Computed values

According to r²SCAN, a Ga₂Ir₃La(101̄0) slab (space group No. 191) has a surface energy of 1.86 J/m2.